DFT results

planar-constrained hexagonal h-GaN with 41.7% of the cations replaced by Sc, +2% biaxial strain relative to the wurtzite phase's (0001) plane, one Ga28Sc20N48 SQS cell / DFT (r2SCAN) (remark: not checked against measurements) / energy above the wurtzite film: 167.8 meV per formula unit
planar-constrained hexagonal h-AlN with 33.3% of the cations replaced by Lu, +3% biaxial strain relative to the wurtzite phase's (0001) plane, one Al32Lu16N48 SQS cell / DFT (r2SCAN) (remark: not checked against measurements) / energy above the wurtzite film: 164.3 meV per formula unit
planar-constrained hexagonal h-AlN with 41.7% of the cations replaced by Sc, -1% biaxial strain relative to the wurtzite phase's (0001) plane, one Al28Sc20N48 SQS cell / DFT (r2SCAN) (remark: not checked against measurements) / energy above the wurtzite film: 254.5 meV per formula unit
planar-constrained hexagonal h-Al0.75Sc0.25N with 16.7% of the cations replaced by Ga, +1% biaxial strain relative to the wurtzite phase's (0001) plane, one Al28Sc12Ga8N48 SQS cell / DFT (PBEsol) (remark: not checked against measurements) / energy above the wurtzite film: 229.4 meV per formula unit
planar-constrained hexagonal h-Al0.67Sc0.33N with 8.33% of the cations replaced by La, +3% biaxial strain relative to the wurtzite phase's (0001) plane, one Al28Sc16La4N48 SQS cell / DFT-LDA (remark: not checked against measurements) / energy above the wurtzite film: 110.6 meV per formula unit
planar-constrained hexagonal h-AlN with 4.17% of the cations replaced by B, +3% biaxial strain relative to the wurtzite phase's (0001) plane, one Al46B2N48 SQS cell / DFT (PBEsol) (remark: not checked against measurements) / energy above the wurtzite film: 206.1 meV per formula unit
planar-constrained hexagonal h-Al0.67Sc0.33N with 16.7% of the cations replaced by B, -3% biaxial strain relative to the wurtzite phase's (0001) plane, one Al24Sc16B8N48 SQS cell / DFT (PBEsol) (remark: not checked against measurements) / energy above the wurtzite film: 239.9 meV per formula unit
layered hexagonal (held flat) Al0.75Sc0.25N with La on 16.7% of the cation sites, clamped to the wurtzite phase's (0001) plane at +2% biaxial strain, one quasi-random Al28Sc12La8N48 cell / DFT (PBEsol) (remark: not checked against measurements) / energy above the wurtzite film: 183.4 meV per formula unit
layered hexagonal (held flat) AlN, clamped to the wurtzite phase's (0001) plane at 0% biaxial strain / r²SCAN+rVV10 (remark: not checked against measurements) / energy above the wurtzite film: 434.9 meV per formula unit
planar-constrained hexagonal h-Al0.75Sc0.25N with 8.33% of the cations replaced by La, +3% biaxial strain relative to the wurtzite phase's (0001) plane, one Al32Sc12La4N48 SQS cell / HSE06 on r²SCAN+rVV10 geometries (remark: not checked against measurements) / energy above the wurtzite film: 173.9 meV per formula unit
planar-constrained hexagonal h-AlN with 25% of the cations replaced by Sc, -2% biaxial strain relative to the wurtzite phase's (0001) plane, one Al36Sc12N48 SQS cell / r²SCAN+rVV10 (remark: not checked against measurements) / energy above the wurtzite film: 438.7 meV per formula unit
planar-constrained hexagonal h-GaN with 4.17% of the cations replaced by B, +3% biaxial strain relative to the wurtzite phase's (0001) plane, one Ga46B2N48 SQS cell / DFT (r2SCAN) (remark: not checked against measurements) / energy above the wurtzite film: 418.6 meV per formula unit
layered hexagonal (held flat) Al0.75Sc0.25N with Y on 8.33% of the cation sites, clamped to the wurtzite phase's (0001) plane at +1% biaxial strain, one quasi-random Al32Sc12Y4N48 cell / HSE06 on r²SCAN+rVV10 geometries (remark: not checked against measurements) / energy above the wurtzite film: 210.4 meV per formula unit
planar-constrained hexagonal h-GaN with 8.33% of the cations replaced by Lu, +1% biaxial strain relative to the wurtzite phase's (0001) plane, one Ga44Lu4N48 SQS cell / DFT (PBEsol) (remark: not checked against measurements) / energy above the wurtzite film: 441.8 meV per formula unit
planar-constrained hexagonal h-GaN with 8.33% of the cations replaced by Gd, -1% biaxial strain relative to the wurtzite phase's (0001) plane, one Ga44Gd4N48 SQS cell / HSE06 on r²SCAN+rVV10 geometries (remark: not checked against measurements) / energy above the wurtzite film: 550.6 meV per formula unit
hexagonal layered ZnO with the atomic layers fixed flat, pinned to the wurtzite polymorph's (0001) surface mesh, biaxial in-plane strain of +2% / HSE06 on r²SCAN+rVV10 geometries (remark: not checked against measurements) / energy above the wurtzite film: 190.6 meV per formula unit